Calculated properties

β-SiC, Sr-for-Si substitution (Sr_Si), defect density 1e20 cm-3, +2 charge state, 2 unpaired spins, electron-phonon scattering not included
functional: r²SCAN + T-matrix and Boltzmann transport
remark: this method missed its lab check on dopants that give free carriers; the defect's scattering is probably a little low; leaves out scattering by the defect's spin or reorientation; may not be converged in the phonon mesh
relative lowering of the 300 K lattice thermal conductivity: 65 %
300 K thermal resistivity rise due to defects: 3.6 m K/kW